Crystal	Space group	Theory	Remark	Result
InPd2La	R-3m, rhombohedral	optB88-vdW	-	lowest zone-center optical phonon frequency (negative if imaginary) 73.06 cm^-1
V4I3Br5	Cm, monoclinic	HSE06+D3(BJ)	not the ground state; doubtful: it includes the strain energy of another functional's geometry	VI2–VBr2 mixing energy (P-3m1 endmembers as reference) 13.70 meV/atom